Computed values

crystal, symmetry, system, measured, theory, remark, result
BiSbSeTe₂, -, "Br_Te (next to 3 Bi) in a sheet, Br doping level: 12.5%", -, GGA-PBEsol, "doubtful: the moment doesn't fit the electron count, so bands are partly filled on this k-mesh", total magnetization of the cell 0.541 μB; largest atomic spin magnetic moment 0.035 μB
Zn5S2Te3, I-4m2, "(100) surface, 6.2 Å film", -, r²SCAN, "doubtful: the cells may differ in a second way, such as a distortion that only some of them made, so their differences needn't come from the stated change", computed Eg^dir 1.812 eV
orthorhombic Ti₆TaIn₅, "Cmmm, no. 65", "(010) slab, film 19.7 angstroms in thickness", -, GGA-PBEsol, -, electronic density of states near the Fermi level (within about 0.2 eV) 1.041 states/eV per atom
monoclinic AgSn₂Sb₃, "Cc, no. 9", "Ga_Sn (site 2 of 2), 1 out of 12", -, GGA-PBEsol, -, electronic density of states near the Fermi level (within about 0.4 eV) 0.205 states/eV per atom
fluorite-type PtSn₂, "Fm-3m, no. 225", "(110) slab, film 6.8 angstroms in thickness", -, r²SCAN, -, surface energy per unit area 0.72 J m⁻²
Mg₂CuNiGe₂, -, "(010) surface slab, thickness ≈ 12 Å, indexed as {001} in the underlying tetragonal cell", -, HSE, -, electronic density of states near the Fermi level (within about 0.2 eV) 0.423 states/eV per atom
ZrAg2In, P4mm, "(110) surface, 9.0 Å film", -, MS-PBEl, -, electronic density of states near the Fermi level (within about 0.2 eV) 0.786 states/eV per atom
monoclinic Pd₄Cu₃Sn₂, "C2/m, no. 12", "(001) slab, film 15.9 angstroms in thickness", -, GGA-PBEsol, -, electronic density of states near the Fermi level (within about 0.2 eV) 0.393 states/eV per atom
monoclinic K₂Li₂HfSe₄, "C2/m, no. 12", "V_K (q = 0), 27-atom supercell, elemental reference states", -, PET-MAD-S 1.6 (machine-learned potential), -, energy of formation 2.75 eV
tetragonal Sr₃Al₂O₆, "I4/mmm, no. 139", -, Sr3Al2O6 (Pa-3): formation enthalpy = -844.79 kcal/mol (298 K), r²SCAN, -, formation energy from the elements -3.17 eV/atom
trigonal TaSi₂, "P3₁12, no. 151", "Rh_Si, 1 out of 18", -, r2SCAN+SOC, doubtful: it includes the strain energy of another functional's geometry, energy of substitution 0.84 eV
Pt4NiAlCo4, Cmmm, -, -, PBEsol+DMFT, -, long-time d-shell moment in the paramagnet (maximum over sites) 1.445 μB; largest instantaneous d-shell moment m_inst 1.851 μB; mass enhancement factor 3.260
NbWMo3, I4mm, -, -, PET-OMat-S (machine-learned potential), -, Voigt–Reuss–Hill shear modulus 101.4 GPa; polycrystalline Young's modulus (Hill) 266.8 GPa; elastic stiffness coefficient c11 421.2 GPa; elastic stiffness coefficient c12 154.8 GPa; elastic stiffness coefficient c13 152.2 GPa; elastic stiffness coefficient c33 412.9 GPa
Y₃PtIn₃Sn₂, -, "(10-10) surface slab, film thickness ~13 Å, plane indexed on the ordered lattice", -, TM, -, computed bandgap 0.00 eV
tetragonal Pd₃ZnIn₂, "P4/mmm, no. 123", -, -, HSE, -, computed bandgap 0.00 eV
Fe2Rh2Pt5, Fmmm, -, -, r²SCAN, -, electronic density of states near the Fermi level (within about 0.2 eV) 0.703 states/eV per atom; spin polarisation in the vicinity of the Fermi level -6.05 %; largest atomic spin magnetic moment 3.430 μB